Calculated properties

LAK on r²SCAN geometries run on amorphous InGaZnO4 of low density (5.53 g/cm³), H atom (of a hydroxyl; nearest O at 0.970 and 2.24 Å; its O has In at 2.26 Å (which has 6 O), In at 2.30 Å (6 O), In at 2.46 Å (6 O)) at interstitial H (charge -1; as a hydroxyl; nearest metals In at 2.5 Å, In at 2.7 Å, Zn at 2.7 Å, In at 2.7 Å and In at 2.9 Å) (remark: such values missed their lab check, which had only other elements; a learned potential made the glass; metals trap two of the electrons, and in HSE06 such forms are almost never as stable as charge +1; includes a lasting rearrangement of the glass) finished: electric quadrupole coupling constant C_Q of the ²H nucleus = 0.288 MHz, quadrupole asymmetry parameter η = 0.07